orthorhombic CsCu2I3 [Cmcm] by hybrid DFT (HSE06) → calculated smallest direct band-gap energy Eg,dir 3.24 eV
BaAg2GeS4 [I-42m] by hybrid DFT (HSE06) → calculated smallest direct band-gap energy Eg,dir 2.16 eV
Cs3Rb(O2)2 [C2] by r2SCAN+rVV10 → calculated smallest direct band-gap energy Eg,dir 2.31 eV
cubic FNa3Se [Pm-3m] by hybrid DFT (HSE06) → calculated smallest direct band-gap energy Eg,dir 3.53 eV
orthorhombic AlBrSe [Pnma] by hybrid DFT (HSE06) → calculated smallest direct band-gap energy Eg,dir 4.06 eV
orthorhombic CaGeMg [Pnma] by hybrid DFT (HSE06) → calculated smallest direct band-gap energy Eg,dir 0.39 eV
orthorhombic BrScTe [Pmmn] by hybrid DFT (HSE06) → calculated smallest direct band-gap energy Eg,dir 1.29 eV
orthorhombic Na2O7W2 [Cmc21] by hybrid DFT (HSE06) → calculated smallest direct band-gap energy Eg,dir 3.84 eV
orthorhombic AsNa3S4 [Pmn21] by DFT (r2SCAN) → calculated smallest direct band-gap energy Eg,dir 2.69 eV
orthorhombic ClFSr [Pnma] by hybrid DFT (HSE06) → calculated smallest direct band-gap energy Eg,dir 7.62 eV
beta-CK2O3 by hybrid DFT (HSE06) → calculated smallest direct band-gap energy Eg,dir 5.79 eV
trigonal Cs2F6Po [P-3m1] by hybrid DFT (HSE06) → calculated smallest direct band-gap energy Eg,dir 6.09 eV